Computed values

With r2SCAN ΔSCF on r2SCAN+rVV10 geometries, we obtain for an O atom (bonded to H and C) of intact adsorbed HCOOH on clean GaAs(110) (surface coverage 0.74 nm⁻²) (remark: its lab check passed, but had no case like this; less sure, as electrons probably drifted into a level that the hole pulls down) a core-level O 1s binding energy (from the vacuum level of the adsorbate-free surface, calibrated to one measured line) of 539.12 eV.

With r2SCAN+rVV10, we obtain for wurtzite AlN with Mg on 16.7% of the cation sites and Hf on 16.7% of the cation sites ((0001) film at -3% biaxial strain, one quasi-random Al32Mg8Hf8N48 cell, lowest unconstrained path found for polarization reversal in 48 formula units) (remark: not checked against measurements) a switching barrier of 68.3 meV per formula unit.

With G0W0@ωB97X-D3(BJ)//ωB97X-D3(BJ), we obtain for gaseous NbF4(NHtBu) (name: (tert-butylamido)tetrafluoroniobium) (remark: not checked against measurements) a binding energy of occupied level 19 (counted from the highest, with levels of like energy grouped) of 17.0 eV, a binding energy of occupied level 20 (counted from the highest, with levels of like energy grouped) of 17.2 eV, a binding energy of occupied level 21 (counted from the highest, with levels of like energy grouped) of 19.2 eV, a binding energy of occupied level 22 (counted from the highest, with levels of like energy grouped) of 22.9 eV, a binding energy of occupied level 23 (counted from the highest, with levels of like energy grouped) of 24.8 eV and a binding energy of occupied level 24 (counted from the highest, with levels of like energy grouped) of 28.0 eV.

With r2SCAN, we obtain for an O vacancy near the interface of HfO2/SiO2 on Si(001) (model 2) (3.7 Å into the amorphous HfO2 from interface 3, the second interface of SiO2 with HfO2, at a site bonded to 3 Hf, Fermi level at the VBM of Si, against O2 molecules) (remark: one site in one model; a lower structure may be missing; not checked against measurements) a formation energy (charge +2) of 4.48 eV.

Calculations on the reaction Si-CH3 + H2S → Si-SH + CH4 of one molecule with one Si-CH3 bond in low-k organosilicate glass (SiCOH) with a 1:1 CH3:Si ratio (Si$_{22}$C$_{22}$O$_{33}$H$_{66}$ supercell) (at one 1.84 Å bond picked as typical, with the attacked Si bonded to O at 1.62, O at 1.63, O at 1.63 and C at 1.84 Å, and the leaving C to 3 H and 1 Si at angles of 111°, 111° and 111° to the bond, with the molecule beside it, before it reacts) with r2SCAN+rVV10 (remark: the glass is a bond-switching model) yield a Bader charge of the attacked Si of 3.16 e, a Bader charge of the leaving C of -0.72 e, a Bader charge of the molecule's S of 0.02 e and a Bader charge of the transferred H of 0.03 e.

Calculations on an O atom (bonded to 3 In; 2.56 Å from the defect) at an O vacancy with one H 4.3 Å away (charge -1; as H on metal; the missing O was bonded to 2 In and 1 Ga; the metals nearest to the vacant site are In at 1.8 Å, In at 2.0 Å, In at 2.2 Å, In at 2.3 Å and In at 3.8 Å) in amorphous ternary oxide containing indium and gallium in a mole ratio of 2 to 1 with r2SCAN (remark: such values missed their lab check; a learned potential made the glass; it may ionize in a larger cell; metals trap two of the electrons, and in HSE06 such forms are almost never as stable as charge +1) yield a quadrupole coupling C_Q of ¹⁷O of -2.99 MHz and a field-gradient asymmetry η of 0.83.

Calculations on [Sc(C$_2$H$_5$NO$_2$)(OH)(H$_2$O)$_4$]2+ = [Sc(C$_2$H$_4$NO$_2$)(OH)(H$_2$O)$_4$]+ + H+ (aqueous) (ligand, in any protonation state: glycinate) with ωB97M-V/SMD//B3LYP-D4 with no outer waters and a literature proton hydration energy (remark: this method missed its lab check; the method's mean absolute error on like measurements is 4.1 log units) yield a pKa at 25 °C of 2.2 and a standard Gibbs energy of reaction at 25 °C of 12.7 kJ/mol.

With r2SCAN, we obtain for the Sb–C complex (Sb$_{Si}$–C$_{i}$) in silicon (Si) (N↑ − N↓ equivalent to 0 μB at q = +1 and 1 μB at q = 0) (remark: such values missed their lab check) an emission width at 0 K (electron capture at charge +1) of 0.05 eV and an emission width at 0 K (hole capture at charge 0) of 0.12 eV.